We ran SevenNet-0 (machine-learned potential) on Cd1 Mg4 O5 (No. 71) and found that its B_0 is 148 GPa.
When As1 Nb1 P1 Ta1 (No. 44) is calculated with GGA-PBEsol, the B_0 is 197 GPa.
We ran GGA-PBE on C1 Hf2 N1 (No. 123) and found that its B_0 is 251 GPa.
When Sr3Fe2O5 (Immm) is calculated with SevenNet-0 (machine-learned potential), the B_0 is 87 GPa.
We ran GGA-PBE on ScInAlN3 (Cc) and found that its B_0 is 148 GPa.
When Al1 N4 Sc3 (No. 221) is calculated with GGA-PBE, the B_0 is 202 GPa.
When Nb1 Si6 Ta2 (No. 21) is calculated with SevenNet-0 (machine-learned potential), the B_0 is 169 GPa.
We ran MACE-MPA-0 (machine-learned potential) on Al2 Ga1 In1 Se6 (No. 146) and found that its B_0 is 59 GPa.
When MgCo6Si4Ge2 (P3m1) is calculated with PET-OMat-S (machine-learned potential), the B_0 is 171 GPa.
When Al2 S1 Se1 (No. 186) is calculated with PET-OMAD-S+D3(BJ) (machine-learned potential), the B_0 is 38 GPa.
We ran MACE-MPA-0 (machine-learned potential) on Pd3 Pt1 Ru2 Si3 (No. 38) and found that its B_0 is 192 GPa.
When Ag2 Au4 Cu1 Ni1 Sn4 (No. 12) is calculated with PET-OMat-S (machine-learned potential), the B_0 is 75 GPa.